According to GGA-PBEsol, BaCdF4 (space group R-3m) has a shear modulus (Hill average) of 14.69 GPa, a Young's modulus (Hill average) of 41.52 GPa, an elastic constant C11 of 89.19 GPa, an elastic constant C12 of 76.41 GPa and an elastic constant C13 of 66.26 GPa.
According to DFT-LDA, Cd2SeTe (space group P3m1) has a shear modulus (Hill average) of 14.31 GPa, a Young's modulus (Hill average) of 39.26 GPa, an elastic constant C11 of 71.13 GPa, an elastic constant C12 of 44.19 GPa, an elastic constant C13 of 36.60 GPa and an elastic constant C33 of 82.06 GPa.
According to PET-MAD-S 1.6 (machine-learned potential), BaAlSi (space group P-6m2) has a shear modulus (Hill average) of 40.73 GPa, a Young's modulus (Hill average) of 98.20 GPa, an elastic constant C11 of 124.5 GPa, an elastic constant C12 of 33.31 GPa, an elastic constant C13 of 24.58 GPa and an elastic constant C33 of 92.78 GPa.
According to PBE+D3(BJ), LiAlS2 (space group R3m) has a shear modulus (Hill average) of 20.63 GPa, a Young's modulus (Hill average) of 54.13 GPa, an elastic constant C11 of 97.25 GPa, an elastic constant C12 of 40.61 GPa and an elastic constant C13 of 23.89 GPa.
According to MACE-MPA-0 (machine-learned potential), WHfIr2O8 (space group Pmmm) has a shear modulus (Hill average) of 78.90 GPa and a Young's modulus (Hill average) of 211.6 GPa.
At the SevenNet-l3i5 (machine-learned potential) level, BaSrZr2O6 (space group Fm-3m) shows a shear modulus (Hill average) of 87.58 GPa, a Young's modulus (Hill average) of 220.2 GPa, an elastic constant C11 of 302.2 GPa, an elastic constant C12 of 75.69 GPa, an elastic constant C44 of 73.69 GPa and a Poisson's ratio (Hill average) of 0.257.
According to PET-OMat-S (machine-learned potential), CuAuZn2Ge2 (space group R3m) has a shear modulus (Hill average) of 16.03 GPa, a Young's modulus (Hill average) of 45.24 GPa, an elastic constant C11 of 104.7 GPa, an elastic constant C12 of 71.82 GPa, an elastic constant C13 of 73.57 GPa and an elastic constant C33 of 121.8 GPa.
According to GFN1-xTB (tight binding), Ga4PAs3 (space group Amm2) has a shear modulus (Hill average) of 30.28 GPa, a Young's modulus (Hill average) of 77.75 GPa, a Poisson's ratio (Hill average) of 0.284, a Vickers hardness (empirical estimate) of 4.572 GPa, a longitudinal speed of sound in a polycrystal of 4.622 km/s and a transverse speed of sound in a polycrystal of 2.538 km/s.
At the SevenNet-0 (machine-learned potential) level, PbCd3Se4 (space group R3m) shows a shear modulus (Hill average) of 8.80 GPa, a Young's modulus (Hill average) of 24.52 GPa, an elastic constant C11 of 52.22 GPa, an elastic constant C12 of 31.61 GPa, an elastic constant C13 of 28.99 GPa and an elastic constant C33 of 62.93 GPa.
According to PET-MAD-S 1.6 (machine-learned potential), NaLiGa2Te4 (space group P-42_1m) (remark: doubtful: it relaxed to a cell whose proportions differ from the given one's by over 8%) has a shear modulus (Hill average) of 6.71 GPa, a Young's modulus (Hill average) of 18.54 GPa, a highest zone-centre vibration of the computed cell of 313.0 cm⁻¹, an energy relative to the I-4 order of 108.3 meV/atom, a Poisson's ratio (Hill average) of 0.382 and a longitudinal speed of sound in a polycrystal of 2.840 km/s.
According to PET-OMat-S+D3(BJ) (machine-learned potential), AlScCl6 (space group R3) has a shear modulus (Hill average) of 9.46 GPa, a Young's modulus (Hill average) of 24.26 GPa, an elastic constant C11 of 53.61 GPa, an elastic constant C12 of 21.29 GPa, an elastic constant C13 of 4.18 GPa and an elastic constant C33 of 22.67 GPa.
According to PET-MAD-S 1.6+D3(BJ) (machine-learned potential), In3PAsSb (space group Imm2) has a shear modulus (Hill average) of 25.03 GPa, a Young's modulus (Hill average) of 65.30 GPa, a Poisson's ratio (Hill average) of 0.304, a Vickers hardness (empirical estimate) of 3.780 GPa, a longitudinal speed of sound in a polycrystal of 4.042 km/s and a transverse speed of sound in a polycrystal of 2.144 km/s.